Calculations on a Ga atom (bonded to 4 O; 3.85 Å from the defect) at interstitial H (charge -1; as H on metal; nearest metals Zn at 1.7 Å, Ga at 1.8 Å, Zn at 2.6 Å, Ga at 2.7 Å and Zn at 2.7 Å) in a-Ga-Zn-O (cation ratio Ga:Zn = 1:1) with HSE06 on r2SCAN geometries (remark: such values missed their lab check; a learned potential made the glass; usually not the lowest form at this charge) yield a ⁷¹Ga C_Q of 13.5 MHz.
With HSE06 on r2SCAN geometries, we obtain for a Ga atom (bonded to 5 O at 1.87 to 2.13 Å) in In-Ga-Zn oxide (amorphous, 1:4:1 metal atomic ratio) (defect-free, quenched sample 5) (remark: such values missed their lab check; a learned potential made the glass) a ⁷¹Ga C_Q of -13.7 MHz.
With LAK on r2SCAN geometries, we obtain for a Ga atom (with a share of the trapped electrons; neighbours O at 1.86, 1.89 and 1.95 Å; nearest metal In at 2.95 Å; 1.62 Å from the defect) at an O vacancy (charge 0; the missing O was bonded to 2 In and 1 Ga; nearest metals Ga at 1.6 Å, In at 2.0 Å, In at 2.3 Å, In at 3.6 Å and In at 3.7 Å) in a-In-Ga-O (cation ratio In:Ga = 1:1) (remark: such values missed their lab check; a learned potential made the glass) a ⁷¹Ga C_Q of -17.9 MHz and a quadrupole asymmetry parameter η of 0.64.
With HSE06 on r2SCAN geometries, we obtain for a Ga atom (bonded to 4 O; 3.63 Å from the defect) (the lower in coupling of 2 such) at an O vacancy holding one H (charge -1; as H on metal; the missing O was bonded to 3 Ga; nearest metals Ga at 1.6 Å, Ga at 1.8 Å, Ga at 2.5 Å, Ga at 3.4 Å and Ga at 3.6 Å) in amorphous In-Ga oxide (In:Ga = 1:5) (remark: such values missed their lab check; a learned potential made the glass; metals trap two of the electrons, and in HSE06 such forms are almost never as stable as charge +1) a ⁷¹Ga C_Q of 23.8 MHz.
With DFT (r2SCAN), we obtain for a Ga atom (bonded to 6 O at 1.88 to 2.31 Å) in In-Ga-Zn oxide (amorphous, 3:2:1 metal atomic ratio) (defect-free, quenched sample 6) (remark: such values missed their lab check; a learned potential made the glass) a ⁷¹Ga C_Q of -25.1 MHz and a quadrupole asymmetry parameter η of 0.57.
With LAK on r2SCAN geometries, we obtain for a Ga atom (bonded to 4 O; 3.65 Å from the defect) at an O vacancy holding one H (charge +1; as H on metal; the missing O was bonded to 3 Ga; nearest metals Ga at 1.8 Å, Ga at 2.2 Å, Ga at 2.3 Å, Ga at 3.1 Å and Ga at 3.6 Å) in amorphous Ga2O3 (remark: such values missed their lab check; a learned potential made the glass; the sign means little, as η is near 1) a ⁷¹Ga C_Q of 16.0 MHz.
With DFT (r2SCAN), we obtain for a Ga atom (bonded to 4 O; 3.48 Å from the defect) at interstitial H (charge +1; as a hydroxyl; nearest metals Zn at 2.4 Å, In at 2.6 Å, In at 2.7 Å, In at 2.8 Å and In at 3.4 Å) in In-Ga-Zn oxide (amorphous, 3:1:1 metal atomic ratio) (remark: such values missed their lab check; a learned potential made the glass; the sign means little, as η is near 1) a ⁷¹Ga C_Q of -19.0 MHz and a quadrupole asymmetry parameter η of 0.92.
With DFT (r2SCAN), we obtain for a Ga atom (bonded to 4 O; 3.52 Å from the defect) at an O vacancy (charge 0; the missing O was bonded to 2 Ga and 1 Zn; nearest metals Ga at 1.4 Å, Ga at 1.7 Å, Zn at 2.1 Å, Ga at 3.5 Å and Ga at 3.8 Å) in amorphous Ga-Zn oxide (Ga:Zn = 2:1) (remark: such values missed their lab check; a learned potential made the glass) a ⁷¹Ga C_Q of 15.6 MHz and a quadrupole asymmetry parameter η of 0.69.
With LAK on r2SCAN geometries, we obtain for a Ga atom (bonded to 5 O; 3.53 Å from the defect) at interstitial H (charge +1; as a hydroxyl; nearest metals Ga at 2.5 Å, In at 2.6 Å, Ga at 2.7 Å, Ga at 2.8 Å and In at 3.2 Å) in a-In-Ga-O (cation ratio In:Ga = 1:2) (remark: such values missed their lab check; a learned potential made the glass) a ⁷¹Ga C_Q of 18.9 MHz.
Calculations on a Ga atom (bonded to 4 O at 1.80 to 1.91 Å) (the lower in coupling of 2 such) in In-Ga-Zn oxide (amorphous, 2:3:1 metal atomic ratio) (defect-free, quenched sample 4) with HSE06 on r2SCAN geometries (remark: such values missed their lab check; a learned potential made the glass) yield a ⁷¹Ga C_Q of -17.4 MHz.
Calculations on a Ga atom (bonded to 4 O; 3.98 Å from the defect) at interstitial H (charge -1; as H on metal; nearest metals Ga at 1.6 Å, In at 2.1 Å, Zn at 2.9 Å, Zn at 3.4 Å and Zn at 3.4 Å) in amorphous In-Ga-Zn oxide (In:Ga:Zn = 1:2:1) with LAK on r2SCAN geometries (remark: such values missed their lab check; a learned potential made the glass; usually not the lowest form at this charge; includes a lasting rearrangement of the glass) yield a ⁷¹Ga C_Q of 13.7 MHz.
With HSE06 on r2SCAN geometries, we obtain for a Ga atom (bonded to 4 O; 3.53 Å from the defect) at interstitial H (charge +1; as a hydroxyl; nearest metals Ga at 2.2 Å, In at 2.6 Å, In at 2.6 Å, In at 2.7 Å and In at 2.7 Å) in amorphous In-Ga oxide (In:Ga = 3:1) (remark: such values missed their lab check; a learned potential made the glass; the sign means little, as η is near 1) a ⁷¹Ga C_Q of -9.1 MHz.
With DFT (r2SCAN), we obtain for a Ga atom (bonded to 4 O; 3.65 Å from the defect) at an O vacancy (charge 0; the missing O was bonded to 2 In and 2 Zn; nearest metals Zn at 1.4 Å, In at 1.8 Å, Zn at 2.3 Å, In at 3.1 Å and Zn at 3.2 Å) in In-Ga-Zn oxide (amorphous, 1:3:2 metal atomic ratio) (remark: such values missed their lab check; a learned potential made the glass) a ⁷¹Ga C_Q of -11.4 MHz and a quadrupole asymmetry parameter η of 0.64.
Calculations on a Ga atom (bonded to 4 O; 2.45 Å from the defect) at interstitial H (charge +1; as a hydroxyl; nearest metals Ga at 2.5 Å, Zn at 2.5 Å, Zn at 2.8 Å, Ga at 3.0 Å and Zn at 3.3 Å) in amorphous Ga-Zn oxide (Ga:Zn = 1:2) with HSE06 on r2SCAN geometries (remark: such values missed their lab check; a learned potential made the glass; includes a lasting rearrangement of the glass) yield a ⁷¹Ga C_Q of -16.6 MHz.
Calculations on a Ga atom (neighbours O at 1.82, 1.86 and 1.90 Å; H at 1.53 Å; nearest metal In at 3.00 Å; 1.53 Å from the defect) at an O vacancy holding one H (charge -1; as H on metal; the missing O was bonded to 2 In and 2 Ga; nearest metals In at 1.6 Å, In at 2.0 Å, Ga at 2.2 Å, Ga at 3.0 Å and Ga at 3.3 Å) in a-In-Ga-O (cation ratio In:Ga = 2:1) with DFT (r2SCAN) (remark: such values missed their lab check; a learned potential made the glass; it may ionize in a larger cell; metals trap two of the electrons, and in HSE06 such forms are almost never as stable as charge +1; includes a lasting rearrangement of the glass) yield a ⁷¹Ga C_Q of 24.4 MHz and a quadrupole asymmetry parameter η of 0.62.
With HSE06 on r2SCAN geometries, we obtain for a Ga atom (neighbours O at 1.83, 1.85 and 1.92 Å; H at 1.58 Å; nearest metal Ga at 2.94 Å; 1.58 Å from the defect) at an O vacancy holding one H (charge -1; as H on metal; the missing O was bonded to 1 Ga and 3 Zn; nearest metals Ga at 1.8 Å, Zn at 2.0 Å, Zn at 2.0 Å, Zn at 2.6 Å and In at 3.3 Å) in amorphous In-Ga-Zn oxide (In:Ga:Zn = 1:3:6) (remark: such values missed their lab check; a learned potential made the glass; it may ionize in a larger cell; metals trap two of the electrons, and in HSE06 such forms are almost never as stable as charge +1) a ⁷¹Ga C_Q of 11.0 MHz and a quadrupole asymmetry parameter η of 0.70.
Calculations on a Ga atom (bonded to 4 O; 3.75 Å from the defect) at an O vacancy (charge 0; the missing O was bonded to 3 Ga; nearest metals Ga at 1.6 Å, Ga at 1.6 Å, Ga at 2.9 Å, Zn at 3.7 Å and Ga at 3.7 Å) in a-Ga-Zn-O (cation ratio Ga:Zn = 5:1) with DFT (r2SCAN) (remark: such values missed their lab check; a learned potential made the glass) yield a ⁷¹Ga C_Q of 19.4 MHz and a quadrupole asymmetry parameter η of 0.61.
With LAK on r2SCAN geometries, we obtain for a Ga atom (bonded to 5 O; 3.29 Å from the defect) at an O vacancy (charge +2; the missing O was bonded to 2 In and 2 Ga; nearest metals In at 2.2 Å, Ga at 2.3 Å, Ga at 2.4 Å, In at 2.7 Å and Ga at 3.3 Å) in amorphous InGaZnO4 (remark: such values missed their lab check; a learned potential made the glass) a ⁷¹Ga C_Q of 15.3 MHz.
Calculations on a Ga atom (bonded to 4 O at 1.82 to 1.87 Å) in In-Ga-Zn oxide (amorphous, 1:1:2 metal atomic ratio) (defect-free, quenched sample 7) with HSE06 on r2SCAN geometries (remark: such values missed their lab check; a learned potential made the glass) yield a ⁷¹Ga C_Q of -7.3 MHz.